Simulation summary

When B4 Ba1 C4 Sr1 (I422, No. 97) is calculated with hybrid DFT (HSE06), the calculated direct band gap is 1.16 eV.
When tetrafluorosilane (SiF₄) (I4̄3m, No. 217) is calculated with r2SCAN+rVV10, the crystallographic density Dx is 2.40 g/cm3, the energy relative to competing phases is -3327 meV atom⁻¹ and the cohesive energy is 5.07 eV atom⁻¹. Measurements on SiF4 (I-43m) find a density of 2.12 g/cm³ (cubic).